* rhombohedral ordered In0.75Ga0.25Te [#160]: HSE06+D3(BJ) formation energy -0.36 eV/atom
* monoclinic BrFI2 [#12]: BEEF-vdW highest zone-centre vibration of the computed cell 375.1 cm⁻¹
* monoclinic BeSe2Te3Zn4 [#8]: HSE mean distance from the Zn site to its 4 nearest neighbours 2.574 Å
* ZnPb2Br5Cl [Cm]: SCAN+rVV10 hole mass (harmonic mean over directions) 1.066 m_e